DFT results

Crystal & Symmetry & System & Functional & Remark & Result \\
\hline
Bi$_2$ScO$_4$F & No. 12 & on the lattice of Bi2TlO4F & r2SCAN & - & frequency of the lowest Γ-point optical mode (negative values denote imaginary frequencies) -42.63 cm⁻¹; mean electronic dielectric constant ε$_∞$ 5.417; long-wavelength index of refraction (isotropic average) 2.327 \\
TaCu & Pmmn & - & PET-MAD-S 1.6 (machine-learned potential) & doubtful: it relaxed to a cell whose proportions differ from the given one's by over 8% & frequency of the lowest Γ-point optical mode (negative values denote imaginary frequencies) 109.2 cm⁻¹ \\
MoPt$_3$Al$_2$ & No. 123 & on the lattice of MoRh3Al2 & PBEsol & - & frequency of the lowest Γ-point optical mode (negative values denote imaginary frequencies) 74.83 cm⁻¹ \\
KInSe$_2$ & No. 164 & - & optB88-vdW & - & frequency of the lowest Γ-point optical mode (negative values denote imaginary frequencies) 86.14 cm⁻¹ \\
tellurium & No. 152 & - & PBEsol+D3(BJ) & doubtful: it relaxed to a cell whose proportions differ from the given one's by over 8% & frequency of the lowest Γ-point optical mode (negative values denote imaginary frequencies) 75.48 cm⁻¹ \\
ordered Ba$_{0.25}$Sr$_{0.75}$SnO$_3$ & No. 123 & - & PBEsol & - & frequency of the lowest Γ-point optical mode (negative values denote imaginary frequencies) 49.68 cm⁻¹; mean electronic dielectric constant ε$_∞$ 4.475; long-wavelength index of refraction (isotropic average) 2.115; refractive index difference n$_e$ − n$_o$ -0.003 \\
copper aluminum diselenide & No. 84 & - & r2SCAN+D3(BJ) & - & frequency of the lowest Γ-point optical mode (negative values denote imaginary frequencies) 39.27 cm⁻¹; mean κ$_{lat}$ (T = 300 K) 1.740 W/m·K; κ$_L$ perpendicular to c at 300 K 1.148 W/m·K; phonon thermal conductivity along the c-axis at 300 K 2.924 W/m·K; isotropic average of the lattice thermal conductivity tensor at 300 K in the absence of isotopic disorder 1.757 W/m·K \\
Ti$_4$SnN$_2$O & No. 187 & - & PBEsol & - & frequency of the lowest Γ-point optical mode (negative values denote imaginary frequencies) 87.45 cm⁻¹; basal-plane ρ$_e$-ph at 300 K 20.07 μΩ·cm; c-axis resistivity due to electron-phonon scattering at 300 K 110.8 μΩ·cm; electron-phonon mass enhancement parameter λ 0.479; mean free path l$_e$ of conduction electrons at 300 K 4.567 nm \\